DFT results

triclinic tetrathiafulvalene (C6H4S4); r2SCAN+D3(BJ); hole effective mass (harmonic mean over directions) 2.550 m_e
Pt3Tl2SeS (space group R3m); MACE-MPA-0 (machine-learned potential) (remark: doubtful: it relaxed to a cell whose proportions differ from the given one's by over 8%); K0 19 GPa
barium iron cobalt phosphide BaFeCoP2 (space group I-4m2); HSE06 hybrid DFT; DOS within ~0.4 eV of EF 0.287 states/eV per atom
tungsten chromium nitride W2Cr3N5 (space group P-6m2); PET-OMat-S (machine-learned potential); elastic constant C44 68.24 GPa; Poisson's ratio (Voigt–Reuss–Hill average) 0.219; aggregate compressional wave velocity VP 5.847 km s⁻¹; polycrystalline transverse sound velocity 3.507 km s⁻¹; elastic Debye temperature θD 549.9 K
YTa7O19 (space group P-6c2), +0.5% biaxial strain in the (0001) plane; SCAN+rVV10; theoretical electronic band gap 3.71 eV
CaGe4O9 (space group C2), (010) in-plane biaxial strain of +1%; DFT (PBEsol); theoretical minimum direct band gap 3.158 eV
Ta3Al4 (space group I4/mmm), on the lattice of Mo3Al4; DFT (PBEsol); DOS within ~0.2 eV of EF 0.687 states/eV per atom
Y4SeO2 (space group R-3m); r2SCAN meta-GGA; density 5.646 g/cm³; average nearest-neighbor distance ⟨dNN⟩ 2.496 Å; cell length a 3.640 Å; c-axis length 35.88 Å; average distance from the O site to its 6 nearest neighbors 2.464 Å
NbTi2Si2C5 (space group P3m1); MACE-MPA-0 (machine-learned potential); formation enthalpy -0.05 eV atom⁻¹
lanthanum yttrium aluminum oxide La4Y3AlO12 (space group P-1), +2.4% biaxial strain parallel to (100), zero out-of-plane strain; GW (G₀W₀@HSE06); theoretical electronic band gap 6.41 eV
Lu2S2Te (space group P-3m1); DFT (PBEsol); theoretical electronic band gap 1.25 eV
Cr3Ni (space group Pm-3n); DFT-LDA; DOS within ~0.2 eV of EF 1.432 states/eV per atom